Q: What does r2SCAN give for orthorhombic FeScB4 in Pbam?
A: The calculated density is 4.66 g/cm^3, the energy relative to the most stable decomposition products is -21 meV/atom, the atomization energy per atom is 6.21 eV per atom and the total density of states (TDOS) at EF is 0.25 per eV per atom.

Task: estimate the r2SCAN+rVV10 result for rhombohedral Sb2TeSe2 in R-3m.
Answer: calculated density 6.05 g/cm^3, energy relative to the most stable decomposition products 48 meV/atom and atomization energy per atom 2.87 eV per atom